First-principles data

Formula	Space group	Case	Functional	Result
As2Se3	C2/m	at 4.5 GPa	MS-B86bl	hole effective mass (harmonic mean over directions) 0.225 m₀
PdAgBr6	C2/m	-	r2SCAN+D3(BJ)	a 6.570 Å; cell parameter along the b axis 10.74 Å; length of lattice vector c 6.691 Å; mass per unit volume 5.058 g/cm³; average nearest-neighbor distance ⟨dNN⟩ 2.512 Å; β (conventional cell) 105.4 °
MgNi2Zn3Si2	P3m1	-	r²SCAN	mass per unit volume 5.989 g/cm³; average nearest-neighbor distance ⟨dNN⟩ 2.442 Å; a 3.979 Å; length of lattice vector c 7.969 Å; average Ni-site bond length (11 nearest neighbors) 2.559 Å
KLi2InF6	R-3	-	HSE	formation energy -2.89 eV per atom